First-principles data

Mg5Ni (C2/m) | r2SCAN | E_form: 0.0 eV atom⁻¹
Al3InLa4 (R-3m, No. 166) | r2SCAN | C_abs/V of a small sphere in water (400–700 nm): 14 μm²/μm³ | C_abs/V of a small sphere in water (700–1350 nm): 3.2 μm²/μm³
CoBO3 (R-3c) | r2SCAN+U | elastic constant C11: 551 GPa | elastic constant C12: 148 GPa | elastic constant C13: 126 GPa | elastic constant C33: 334 GPa | elastic constant C44: 149 GPa | elastic constant C14: 42.9 GPa
AgLaSrSe3 (Pnma, No. 62) | r2SCAN+rVV10 | pressure coefficient of the band gap dE_g/dP: -34.4 meV/GPa | calculated dE_g/d ln V: 1.58 eV | calculated derivative of the smallest direct gap with respect to ln V: 1.58 eV | B: 45.9 GPa
Al3Zn4MgY2 (P-4m2, No. 115) | r2SCAN (remark: metallic, and in good metals electrons carry most of the heat) | ratio of bulk to shear moduli (K/G): 1.74 | vl: 5.33 km s⁻¹ | transverse speed of sound: 3.04 km s⁻¹ | mean sound speed: 3.38 km s⁻¹ | Debye temperature (ΘD): 378 K | minimal lattice thermal conductivity (k_min): 0.89 W m-1 K-1
Pt2RhCr (P4/mmm, No. 123) | r2SCAN | volume: 14 Å^3/atom
LaIr4Se8 (R-3m) | r2SCAN | E_form: -0.7 eV atom⁻¹
AlMgBaSi2 (I-4m2, No. 119) | r2SCAN | E_form: -0.3 eV atom⁻¹